Calculated properties

[transition-state theory on rev-vdW-DF2//r²SCAN+rVV10] bare amorphous HfO2, reaction Ru(tmm)(CO)3 → Ru(tmm)(CO)2* + CO (Ru(tmm)(CO)3 = tricarbonyl(trimethylenemethane)ruthenium) at a full inhibitor layer of aniline (bound by aniline → C6H6N* + H*; 1.7 per nm²), 1.19 nm² cell, gas at 10 Pa (remark: not checked against measurements; an unconfirmed saddle; one patch of a glass that a learned potential made; with estimated vibrations): Arrhenius activation energy of the reaction from the adsorbed state (250 °C) = 1.96 eV, log10 of the rate constant of the reaction from the adsorbed state in s⁻¹ (250 °C) = -6.2, log10 of the reverse rate constant in s⁻¹ (250 °C) = 7.1, log10 of the reaction probability per collision (250 °C) = -18.7